Computed values

CNNb2 (P3m1), -1% [1-100] uniaxial strain
functional: DFT (PBE)
volume per atom: 13.7 Å³/atom

CaIn (Pm-3m)
functional: PBEsol+SOC
⟨vF⟩: 8.433 10⁵ m/s

CuBiOTe (P4/nmm), +0.5% biaxial strain in the (001) plane
functional: DFT (PBE)
density of electronic states g(E) within roughly 0.2 eV on either side of the Fermi level: 0.092 states/eV per atom
E_strain: 0.290 meV atom⁻¹
mean in-plane normal stress in the tension-positive convention: 0.570 GPa

GeHfSiV (Cm)
functional: TPSS
remark: doubtful
volume per atom: 15.6 Å³/atom

Na4LiF5 (I4/mmm), +2% biaxial strain in the (001) plane, other dimensions held
functional: DFT (PBE)
nearest-neighbor distance averaged over all atoms: 2.226 Å
min. Li–1NN distance: 2.101 Å
longest Li–X distance (X = first-shell neighbor): 2.360 Å

ordered Sn0.5Ge0.5O2 (Cmmm)
functional: DFT (PBEsol)
remark: without LO-TO splitting
top zone-centre optical mode: 773 1/cm

TiHfCN (I-4m2)
functional: rev-vdW-DF2
density of electronic states g(E) within roughly 0.2 eV on either side of the Fermi level: 0.303 states/eV per atom

Cs2MnTe2 (Ibam)
functional: r2SCANh
maximum local spin moment: 4.463 μB

Co3GeSi2Ti3 (P-6)
functional: DFT (PBEsol)
total magnetic moment per atom: 0.00 μ_B/atom

Al3Sc2Ta2 (P6/mmm), (0001) biaxial strain, ε = -1%
functional: DFT-LDA
calculated E_gap: 0.00 eV

O6Pb2SnZr (P4/mmm)
functional: DFT (PBEsol)
density: 8.614 g/cm^3
nearest-neighbor distance averaged over all atoms: 2.211 Å
lattice parameter along the a axis: 4.124 Å
length of lattice vector c: 8.163 Å
average distance from the Zr site to its 6 nearest neighbors: 2.064 Å

AlGa2In3Sb6 (P3m1), ordered, space group P3m1, 25% unlike pairs
functional: DFT (PBEsol)
volume per atom: 31.7 Å³/atom

SrAl2TiO6 (R32), at 5 GPa
functional: r2SCAN meta-GGA
orientationally averaged effective hole mass (harmonic average): 1.304 m_e

2H-AlP
functional: DFT (PBEsol)
density: 2.355 g/cm^3
nearest-neighbor distance averaged over all atoms: 2.365 Å
lattice parameter along the a axis: 3.859 Å
length of lattice vector c: 6.337 Å
average distance from the Al site to its 4 nearest neighbors: 2.368 Å
measured: AlP (cubic, F-43m): density 2.4 g/cm³ (300 K)

Br2H2K2Sr (P4/mmm), under an applied pressure of 2 GPa
functional: HSE06@PBE
calculated E_gap: 3.93 eV

GaInO6Sc2 (P-3m1), +1.5% [0001] uniaxial strain
functional: DFT (PBE)
lowest ω_opt(Γ) (< 0 if imaginary): 59.10 1/cm
mean clamped-ion dielectric constant: 4.796
directionally averaged long-wavelength refractive index: 2.190
signed birefringence (nε − nω): -0.052